DFT results

## PdNi$_{6}$Al (space group #123)
DFT (PBEsol) results
cell length a: 3.561 Å
cell length c: 7.069 Å
mass per unit volume: 8.993 g/cm3
average nearest-neighbor distance ⟨d$_{NN}$⟩: 2.486 Å
minimum first-shell coordination distance d$_{min}$ of Pd: 2.518 Å
distance from Pd to its farthest first-shell neighbor: 2.543 Å

## Ga$_{3}$Al$_{3}$As$_{5}$Sb (space group #156), (10$\bar{1}$0)-plane biaxial strain: -3%
GFN1-xTB (tight binding) results
strain energy per atom: 14.47 meV atom⁻¹
average in-plane stress (tensile positive): -3.371 GPa

## LuNi2P2C (space group I4/mmm)
PW91 results
remark: doubtful: it includes the strain energy of another functional's geometry
E$_{f}$: -0.50 eV per atom

## δ1-molybdenum mononitride, (0001)-plane biaxial strain: +3%
DFT-LDA results
lowest ω$_{opt}$(Γ) (< 0 if imaginary): 463.8 cm^-1

## CoNi$_{2}$Si$_{6}$ (space group #139)
GFN1-xTB (tight binding) results
mean atomic volume: 14.4 Å³ per atom

## ZnSiP$_{2}$ (zinc silicon phosphide) (space group #31)
DFT (PBE) results
energy relative to the I$\bar{4}$2d ordering: 76.10 meV atom⁻¹

## BiAsO$_{4}$ (bismuth arsenate) (space group #88), +2% biaxial strain parallel to (001), zero out-of-plane strain
AM05 results
m$_{h}$* (harmonic average over directions): 1.094 mₑ

## TaVS$_{5}$ (space group #107), at a pressure of 2 GPa
DFT-LDA results
calculated band gap: 0.00 eV